{"compound": "Sn3Si2GeO12", "space_group": "#3", "system": "at 2.5 gigapascals", "method": "r²SCAN", "static permittivity": 7.6}